Q: What does GGA-PBEsol give for AgAuBr<sub>6</sub>Cs<sub>8</sub> (#71)?
A: The energy of mixing ΔE<sub>mix</sub> (reference states: Cs<sub>4</sub>AuBr<sub>3</sub> and Cs<sub>4</sub>AgBr<sub>3</sub>, both in space group Cmmm) is 0.319 meV/atom.